DFT results

formula	symmetry	system	method	remark	result
rock-salt titanium(IV) carbide	Fm-3m	fluorine-on-carbon substitution	DFT (PBEsol)	not checked against measurements	relaxation volume 3.1 Å^3; dE_f/dε for biaxial strain in the (001) plane, tension positive -79 meV/%; ∂E_form/∂ε for [100] uniaxial loading with free lateral relaxation, tensile strain positive -32 meV/%
indium gallium zinc oxide	P2/m	gallium-site vacancy paired with interstitial hydrogen, cation-ordered supercell, global-minimum configuration found per charge state	HSE06 hybrid DFT	not checked against measurements	relaxation volume (charge state -2, electron reservoir at the VBM) 2.1 Å^3; relaxation volume (charge state -2, electron reservoir at the CBM) -5.3 Å^3; strain derivative of the defect formation energy, dE_f/dε, for biaxial tension in the (001) plane, q = -2, EF at the VBM -169 meV/%; strain derivative of the defect formation energy under uniaxial tension along [100], charge state -2, Fermi level at the VBM -27 meV/%